| crystal | space group | functional | remark | result |
|---|---|---|---|---|
| aluminium sulfide (Al2S3) | R-3c | r²SCAN | - | max. phonon frequency 487 cm^-1; highest LO phonon frequency at Γ 487 cm^-1; average phonon frequency ⟨ω⟩ 278 cm^-1; TD derived from the average phonon frequency 534 K; largest gap in the vibrational density of states (VDOS) 0 cm^-1; ZPE 51.8 meV per atom |
| Cu4ZrTe4 | I-42m | r2SCAN+rVV10 | - | max. phonon frequency 260 cm^-1; highest LO phonon frequency at Γ 257 cm^-1; average phonon frequency ⟨ω⟩ 129 cm^-1; TD derived from the average phonon frequency 248 K; largest gap in the vibrational density of states (VDOS) 48 cm^-1; ZPE 24.0 meV per atom |
| Ca4AsNSe | I4mm | r²SCAN | - | max. phonon frequency 534 cm^-1; highest LO phonon frequency at Γ 507 cm^-1; average phonon frequency ⟨ω⟩ 194 cm^-1; TD derived from the average phonon frequency 372 K; largest gap in the vibrational density of states (VDOS) 0 cm^-1; ZPE 36.1 meV per atom |
| aluminum phosphite (Al2(HPO3)3) | P63/m | r²SCAN | - | max. phonon frequency 2545 cm^-1; average phonon frequency ⟨ω⟩ 699 cm^-1; TD derived from the average phonon frequency 1341 K; largest gap in the vibrational density of states (VDOS) 1219 cm^-1; ZPE 130.0 meV per atom; cv at 298 K 0.782 J g⁻¹ K⁻¹ |
| ordered Hg0.5Cd0.25Zn0.25S | I-42m | r²SCAN | - | max. phonon frequency 308 cm^-1; highest LO phonon frequency at Γ 302 cm^-1; average phonon frequency ⟨ω⟩ 168 cm^-1; TD derived from the average phonon frequency 323 K; largest gap in the vibrational density of states (VDOS) 59 cm^-1; ZPE 31.3 meV per atom |
| HfVBr6 | P-31m | r2SCAN+U+rVV10 | - | max. phonon frequency 261 cm^-1; highest LO phonon frequency at Γ 258 cm^-1; average phonon frequency ⟨ω⟩ 128 cm^-1; TD derived from the average phonon frequency 245 K; largest gap in the vibrational density of states (VDOS) 13 cm^-1; ZPE 23.8 meV per atom |
| MgCr2O6 | Amm2 | r2SCAN+U | - | max. phonon frequency 1110 cm^-1; highest LO phonon frequency at Γ 1110 cm^-1; average phonon frequency ⟨ω⟩ 435 cm^-1; TD derived from the average phonon frequency 834 K; largest gap in the vibrational density of states (VDOS) 226 cm^-1; ZPE 80.9 meV per atom |
| PtGeSeS2 | C2/m | r2SCAN+rVV10 | - | max. phonon frequency 417 cm^-1; highest LO phonon frequency at Γ 415 cm^-1; average phonon frequency ⟨ω⟩ 212 cm^-1; TD derived from the average phonon frequency 406 K; largest gap in the vibrational density of states (VDOS) 25 cm^-1; ZPE 39.4 meV per atom |
| LiP5 | Pna21 | r²SCAN | - | max. phonon frequency 497 cm^-1; average phonon frequency ⟨ω⟩ 283 cm^-1; TD derived from the average phonon frequency 542 K; largest gap in the vibrational density of states (VDOS) 50 cm^-1; ZPE 52.6 meV per atom; cv at 298 K 0.775 J g⁻¹ K⁻¹ |
| L12 NbIr3 | - | r²SCAN | - | max. phonon frequency 245 cm^-1; average phonon frequency ⟨ω⟩ 155 cm^-1; TD derived from the average phonon frequency 298 K; largest gap in the vibrational density of states (VDOS) 0 cm^-1; ZPE 28.9 meV per atom; cv at 298 K 0.142 J g⁻¹ K⁻¹ |
| double perovskite Cs2NaBiF6 | - | r²SCAN | - | max. phonon frequency 452 cm^-1; average phonon frequency ⟨ω⟩ 157 cm^-1; TD derived from the average phonon frequency 302 K; largest gap in the vibrational density of states (VDOS) 46 cm^-1; ZPE 29.3 meV per atom; cv at 298 K 0.382 J g⁻¹ K⁻¹ |
| Ho6MnTe2 | P-62m | r2SCAN+rVV10 | - | max. phonon frequency 216 cm^-1; average phonon frequency ⟨ω⟩ 101 cm^-1; TD derived from the average phonon frequency 194 K; largest gap in the vibrational density of states (VDOS) 56 cm^-1; ZPE 18.8 meV per atom; cv at 298 K 0.169 J g⁻¹ K⁻¹ |
| Co4B6O13 | I-43m | r2SCAN+U | - | max. phonon frequency 1175 cm^-1; highest LO phonon frequency at Γ 1153 cm^-1; average phonon frequency ⟨ω⟩ 591 cm^-1; TD derived from the average phonon frequency 1134 K; largest gap in the vibrational density of states (VDOS) 0 cm^-1; ZPE 110.0 meV per atom |
| Ti2Pt2InSb | I-42d | r²SCAN | - | max. phonon frequency 266 cm^-1; average phonon frequency ⟨ω⟩ 166 cm^-1; TD derived from the average phonon frequency 319 K; largest gap in the vibrational density of states (VDOS) 23 cm^-1; ZPE 30.9 meV per atom; cv at 298 K 0.195 J g⁻¹ K⁻¹ |
| K2MnTe2 | Ibam | r2SCAN+rVV10 | - | max. phonon frequency 207 cm^-1; highest LO phonon frequency at Γ 207 cm^-1; average phonon frequency ⟨ω⟩ 107 cm^-1; TD derived from the average phonon frequency 205 K; largest gap in the vibrational density of states (VDOS) 23 cm^-1; ZPE 19.9 meV per atom |
| MgNi2F6 | P-31m | r2SCAN+U | - | max. phonon frequency 550 cm^-1; highest LO phonon frequency at Γ 550 cm^-1; average phonon frequency ⟨ω⟩ 302 cm^-1; TD derived from the average phonon frequency 580 K; largest gap in the vibrational density of states (VDOS) 0 cm^-1; ZPE 56.2 meV per atom |
| K2CdO2 | Pbcn | r²SCAN | - | max. phonon frequency 478 cm^-1; highest LO phonon frequency at Γ 478 cm^-1; average phonon frequency ⟨ω⟩ 201 cm^-1; TD derived from the average phonon frequency 386 K; largest gap in the vibrational density of states (VDOS) 15 cm^-1; ZPE 37.4 meV per atom |
| K3Gd(BH4)6 | P21/c | r²SCAN | - | max. phonon frequency 2503 cm^-1; average phonon frequency ⟨ω⟩ 1028 cm^-1; TD derived from the average phonon frequency 1972 K; largest gap in the vibrational density of states (VDOS) 949 cm^-1; ZPE 191.2 meV per atom; cv at 298 K 1.03 J g⁻¹ K⁻¹ |
| NaLiNb2O4 | P-3m1 | r²SCAN | - | max. phonon frequency 719 cm^-1; highest LO phonon frequency at Γ 719 cm^-1; average phonon frequency ⟨ω⟩ 377 cm^-1; TD derived from the average phonon frequency 723 K; largest gap in the vibrational density of states (VDOS) 0 cm^-1; ZPE 70.0 meV per atom |
| Mn3As | Cmcm | r²SCAN | - | max. phonon frequency 270 cm^-1; average phonon frequency ⟨ω⟩ 161 cm^-1; TD derived from the average phonon frequency 309 K; largest gap in the vibrational density of states (VDOS) 0 cm^-1; ZPE 29.9 meV per atom; cv at 298 K 0.394 J g⁻¹ K⁻¹ |
| Y2TeS2 | Immm | r2SCAN+rVV10 | - | max. phonon frequency 367 cm^-1; highest LO phonon frequency at Γ 367 cm^-1; average phonon frequency ⟨ω⟩ 170 cm^-1; TD derived from the average phonon frequency 325 K; largest gap in the vibrational density of states (VDOS) 19 cm^-1; ZPE 31.5 meV per atom |
| Bi13O20 | I23 | r²SCAN | - | max. phonon frequency 649 cm^-1; average phonon frequency ⟨ω⟩ 249 cm^-1; TD derived from the average phonon frequency 477 K; largest gap in the vibrational density of states (VDOS) 37 cm^-1; ZPE 46.3 meV per atom; cv at 298 K 0.232 J g⁻¹ K⁻¹ |
| VGe2 | P6222 | r²SCAN | - | max. phonon frequency 298 cm^-1; average phonon frequency ⟨ω⟩ 194 cm^-1; TD derived from the average phonon frequency 372 K; largest gap in the vibrational density of states (VDOS) 0 cm^-1; ZPE 36.0 meV per atom; cv at 298 K 0.353 J g⁻¹ K⁻¹ |
| copper(II) bromide (CuBr2) | C2/m | r2SCAN+rVV10 | may be too low, without LO-TO splitting | max. phonon frequency 248 cm^-1 |
| Zn3Al2S6 | R3 | r²SCAN | - | max. phonon frequency 482 cm^-1; highest LO phonon frequency at Γ 482 cm^-1; average phonon frequency ⟨ω⟩ 246 cm^-1; TD derived from the average phonon frequency 471 K; largest gap in the vibrational density of states (VDOS) 45 cm^-1; ZPE 45.7 meV per atom |
| YFe4Al8 | I4/mmm | r²SCAN | - | max. phonon frequency 409 cm^-1; average phonon frequency ⟨ω⟩ 248 cm^-1; TD derived from the average phonon frequency 476 K; largest gap in the vibrational density of states (VDOS) 0 cm^-1; ZPE 46.2 meV per atom; cv at 298 K 0.541 J g⁻¹ K⁻¹ |
| SrNiTi(PO4)3 | R3 | r2SCAN+U | has imaginary modes; may be too low, without LO-TO splitting | max. phonon frequency 1186 cm^-1 |
| Cu2CoF6 | Cc | r2SCAN+U | - | max. phonon frequency 612 cm^-1; highest LO phonon frequency at Γ 612 cm^-1; average phonon frequency ⟨ω⟩ 266 cm^-1; TD derived from the average phonon frequency 511 K; largest gap in the vibrational density of states (VDOS) 22 cm^-1; ZPE 49.5 meV per atom |
| Mn3TiSe6 | R3 | r²SCAN | - | max. phonon frequency 232 cm^-1; average phonon frequency ⟨ω⟩ 141 cm^-1; TD derived from the average phonon frequency 270 K; largest gap in the vibrational density of states (VDOS) 0 cm^-1; ZPE 26.2 meV per atom; cv at 298 K 0.348 J g⁻¹ K⁻¹ |
| wurtz-stannite Ag2MnSnS4 | - | r²SCAN | - | max. phonon frequency 359 cm^-1; highest LO phonon frequency at Γ 359 cm^-1; average phonon frequency ⟨ω⟩ 175 cm^-1; TD derived from the average phonon frequency 335 K; largest gap in the vibrational density of states (VDOS) 28 cm^-1; ZPE 32.5 meV per atom |
| Ag2HgSnTeSe3 | Cm | r2SCAN+rVV10 | may be too low, without LO-TO splitting | max. phonon frequency 233 cm^-1 |
| AuBe5-type HfNi5 | - | r²SCAN | - | max. phonon frequency 410 cm^-1; average phonon frequency ⟨ω⟩ 188 cm^-1; TD derived from the average phonon frequency 360 K; largest gap in the vibrational density of states (VDOS) 26 cm^-1; ZPE 34.9 meV per atom; cv at 298 K 0.293 J g⁻¹ K⁻¹ |